First-principles data

According to r2SCAN with spin–orbit coupling, ZrCuGeAs in P4/nmm (structure optimized with r2SCAN) has a ρ₀λ product along a (constant mean free path approximation) of 29.4 ×10⁻¹⁶ Ω m², a resistivity–mean free path product for transport along c, constant-λ approximation of 85.8 ×10⁻¹⁶ Ω m² and a product of bulk resistivity and electron mean free path ρ_0λ (constant λ, conductivity averaged over directions) of 37.7 ×10⁻¹⁶ Ω m². According to PBEsol ΔSCF on r2SCAN geometries, the point defect Te_O in corundum (alumina) (charge 0, atom: Al with 5 O at 1.76 to 2.25 Å and 1 Te at 2.36 Å, 2.4 Å from the defect) (remark: such values missed their lab check, which had only other elements) has an Al 2p core-level binding energy shift from the defect-free crystal of -0.55 eV. According to DFT-r2SCAN, a Zn atom (bonded to 4 O; 3.97 Å from the defect) at an O vacancy (charge +2; the missing O was bonded to 1 In, 1 Ga and 2 Zn; nearest metals Ga at 2.4 Å, In at 2.5 Å, Zn at 2.5 Å, Zn at 2.8 Å and Ga at 3.2 Å) in InGaZnO4 in a low-density amorphous state at 5.53 g/cm³ (remark: not checked against measurements; a learned potential made the glass; without the cell's charged background, about 0.2 eV higher per unit of positive charge; with the core hole its sign may differ) has an initial-state zinc 1s core-electron binding energy minus its mean value in the film without defects of 0.11 eV and an initial-state zinc 1s core-electron binding energy minus that of the same atom without the defect of 0.08 eV. According to HSE06 on r2SCAN+rVV10 geometries, 1L-MoS2 on polar 1L-CuInP2S6 (commensurate 2×2/1×1 heterobilayer, strain applied to the polar layer, whose dipole points at MoS2 on its Cu side) (remark: not checked against measurements) has a valence band offset (MoS2 VBM minus polar-layer VBM) of 0.327 eV, a MoS2 VB edge position relative to E_vac below the polar layer of -6.864 eV, a CBO (MoS2 CBM minus polar-layer CBM) of 0.073 eV and a lowest conduction-band energy of MoS2 referred to the vacuum on the polar-layer side of the heterostructure of -4.707 eV. According to r2SCAN+rVV10 on rev-vdW-DF2 geometries, an ordered monolayer of the alkyne C14H26 (R-C≡CH → RCC* + ½ H2, R = dodecyl) on bare W(110) substrate (packing density 4.72 molecules/nm², 1 per supercell) (remark: this kind of calculation missed its lab check; such changes were mostly too negative) has a coating-induced work function change of -1.25 eV. According to transition-state theory on rev-vdW-DF2//r2SCAN+rVV10, the reaction Mo(C6H6)2 → C12H11Mo* + H* (by C-H scission, on the surface's metal atoms) at a full inhibitor layer of butanethiol (bound by BuSH → C4H9S* + ½ H2; 5.6 per nm²), less one molecule per cell, on TiN(100) (clean surface) (surface cell area 1.78 nm², p = 10 Pa) (remark: not checked against measurements; a structure isn't fully relaxed; no saddle was found; the inhibitors move aside, over an unknown barrier; the products lie above the transition state; the reference layer relaxed to a lower form; with estimated vibrations) has a lg of the reactive collision probability at the surface at 250 °C of -35.2. At the ωB97M-V//r2SCAN+rVV10 level, tricarbonyl(trimethylenemethane)ruthenium adsorbed on a full inhibitor layer of trimethoxy(phenyl)silane (bound by SiPh(OMe)3 + H* → SiC8H11O2* + CH4O; 2.1 per nm²), less one molecule per cell, on a-SiO2 slab with 4.1 surface OH per nm² (1.45 nm² periodic slab model) (remark: not checked against measurements; one patch of a glass that a learned potential made; the reference layer relaxed to a lower form; the slab has a lower form) shows a molecular ΔE_ads (negative for binding) of -0.83 eV. According to HSE06 on r2SCAN geometries, an O atom (bonded to 3 In and 1 Zn; 2.80 Å from the defect) at an O vacancy (charge +2; the missing O was bonded to 2 In and 1 Zn; nearest metals In at 2.0 Å, In at 2.1 Å, Zn at 2.8 Å, Zn at 3.3 Å and Zn at 3.5 Å) in amorphous In-Zn oxide (In:Zn = 1:1) (remark: such values missed their lab check; a learned potential made the glass) has a ¹⁷O QCC (C_Q) of 4.21 MHz.